HSE06 predicts that ordered Al1.75Ga0.25NP in Pm, monoclinic (sheared by +1.5% between the [010] and [001] axes) (remark: doubtful: the step to a band edge, which was taken from another method's bands, may not hold here) has a computed band gap of 0.36 eV.
r²SCAN+D3(BJ) gives ZnIn2SiO6 in I4/m a formation energy of -1.92 eV/atom.
AM05 predicts that Cd5HgS6 in P3m1, trigonal has a computed E_g^dir of 0.643 eV.
r2SCAN gives LuScTa2O8 in Cm, monoclinic an effective mass of electrons of 1.00 mₑ.
PBE predicts that Ru3Ni in P-6m2, hexagonal has an elastic stiffness c13 of 156.8 GPa, an elastic stiffness c33 of 498.8 GPa, an elastic stiffness c44 of 115.5 GPa, a Voigt-Reuss-Hill Poisson ratio ν_VRH of 0.278, a longitudinal wave speed c_L in a polycrystal of 6.388 km s⁻¹ and a transverse sound velocity v_t of the polycrystalline aggregate of 3.542 km s⁻¹.
PBE gives anti-CdCl2-type dicesium oxide ((0001) plane strained biaxially by -2.4%) an effective mass of electrons of 0.46 mₑ.
GFN1-xTB (tight binding) gives In3P2As in I-4m2, tetragonal an elastic stiffness c44 of 26.15 GPa, a Voigt-Reuss-Hill Poisson ratio ν_VRH of 0.349, a Vickers hardness (empirical model) of 3.151 GPa, a longitudinal wave speed c_L in a polycrystal of 4.278 km s⁻¹, a transverse sound velocity v_t of the polycrystalline aggregate of 2.058 km s⁻¹ and a Debye characteristic temperature from elastic data of 229.5 K.
PBE predicts that a sheet of MoNbTe4 has a DOS within ~0.2 eV of E_F of 0.746 states/eV per atom.